## otherwise H-covered Si(001)-2×1, with one Sb atom just under the site, reaction B2H6(g) → BH3* + BH3(g) (dissociative adsorption) at the two atoms of one dimer (bare Si and bare Si), 2.36 nm² cell
r2SCAN+rVV10 results
remark: the saddle covers only part of the step
TS distance between the B and Si atoms that become bonded: 2.54 angstrom
d(B–B) at the TS (bond cleaved): 2.05 angstrom
transition-state interatomic distance of the B–H bond broken in the reaction, smaller of two values: 1.40 angstrom
R(B-H) in the transition-state geometry, longer of the two bonds broken: 2.28 angstrom
lower bound on the imaginary frequency of the transition state: 235 cm-1